{"compound": "Ga at the Σ5 (001) twist GB in fcc Cu", "system": "substituting on the most open Cu site, one solute atom per 0.64 nm²", "method": "r²SCAN", "remark": "this method missed its lab check", "segregation energy from a substitutional site in bulk Cu (negative if bound) [eV]": -0.13}